First-principles data

1. alpha-quartz SiO2 [P3_221, trigonal]: r²SCAN (remark: doubtful: it includes the strain energy of another functional's geometry) structural energy difference relative to the P41212 form -8.71 meV per atom